DFT results

Q: What does r2SCAN on HSE06 geometries give for interstitial H next to interstitial O in diamond cubic Si in Fd-3m (charge 0, spin 1/2, about Cs symmetry, nucleus: Si with 1 O at 1.65 Å and 3 Si at 2.33 to 2.35 Å, 4.47 Å from the atom with the most spin) (remark: this charge is never the stable one; probably depends on the cell's size; the isotropic part lacks core polarization)?
A: The Si-29 contact hyperfine constant is -19.1 MHz and the axial spin-dipolar term b of the ²⁹Si A-tensor (A∥ = a_iso + 2b) is -0.78 MHz.